Calculated properties

formula; symmetry; system; method; remark; net magnetic moment μ [μ_B/atom]
Mn2GeSe4; I-42m; uniaxial strain ∥ [001]: -1.6%; r²SCAN; doubtful: it relaxed to a cell whose proportions differ from the given one's by over 8%; 0.00
Al3Ir2Mn; P4/mmm; -; rMS-RPBEl; -; 0.27
Co2Nb; P6_3/mmc; biaxially strained by -4.5% in the (10-10) plane; AM05; -; 0.28
LaMnPd; Pnma; -; PBE; -; 1.33
Ti4CoNi8Al3; P4/mmm; at 8 GPa; HSE06; -; 0.52
Cr2V5Mn; I4/mmm; fixed TiV5Cr2 cell; r²SCAN; doubtful; 0.08
Fe4CoRh; F-43m; -; MS-B86bl; -; 2.00
Mg2Cr4CAs; P-3m1; -; HISS; -; 2.00
tetracobalt nitride; Pm-3m; uniaxial strain ∥ [001]: -2%; PBEsol; -; 1.22
FeRh4La2Sb3; P-4m2; fixed La2Rh4FeAs3 cell; AM05; -; 0.31
AgNi; Pmma; alternating spin-up and spin-down (010) planes; optB88-vdW; -; 0.00
Ru3PdCo4; P-6m2; -; OFR2; not the ground state; 0.85
iridium tetrafluoride; Fdd2; +1% biaxial strain parallel to (100), zero out-of-plane strain; HSE06; -; 0.20
Co6Ru; C2/m; -; r²SCAN; -; 1.75
MoIrCo6; P4/mmm; -; r²SCAN; -; 1.21
Au3MnTi4; P4/mmm; -; r²SCAN; -; 0.23
FeBaSO6; P312; -; HSE06; -; 0.22
Ni4MnGe6; I-42m; -; GAM; doubtful: it relaxed to a cell whose proportions differ from the given one's by over 8%; 0.40
AlCo3Ti2; P4/mmm; -; r²SCAN; -; 0.35
RhIrFe4Si2; P-4m2; -; HSE06; -; 1.33
Ta4WCrZr2C8; P-1; biaxially strained by -3% in the (001) plane; OFR2; -; 0.11
Ru4AgCo2; Imm2; -; LDA; -; 0.19
Ga2Fe5Si; I4/mmm; -; TM; -; 0.29
BaCrS2; P4/nmm; +3% biaxial strain in the (001) plane; HSE06; -; 1.00
Mn3Ni; I4/mmm; -; TM; -; 0.37
GaPt2Pu2; P4/mbm; -; r²SCAN; not the ground state; 2.03
RuCrP; Pnma; -; LMBJ; -; 0.00
MoCo4Cu; I422; -; BEEF-vdW; -; 0.57
AgOsTaO6; P312; biaxially strained by +1% in the (0001) plane; LDA; -; 0.10
Mn3IrCu2Al3; P-62m; at 12 GPa; PBEsol; -; 1.01
IrBaK2O4; I-4m2; -; LDA; -; 0.00
RuRbCsCl4Br2; I-4m2; -; r²SCAN; -; 0.22